HSE06 gives Mg₃MoP₄ [Pmn2₁, no. 31] (+0.5% uniaxial strain along [100]) a calculated energy gap of 1.22 eV.